Computed values

At the r2SCAN with HSE06 band edges level, C at an interstitial site (C(i)) in zinc-blende BP (under the most favourable growth conditions for the dopant, Δμ_C = 0 eV relative to the elemental phase) (remark: a lower state may be missing; not checked against measurements) shows an E_form at the VBM (q = +2) of 5.18 eV, an E_form at the VBM (q = +1) of 4.67 eV, an E_form at the VBM (q = 0) of 5.72 eV, an E_form at the VBM (q = -1) of 7.40 eV, an E_form at the VBM (q = -2) of 10.02 eV and a defect formation energy E^f for a mid-gap Fermi level of 5.65 eV.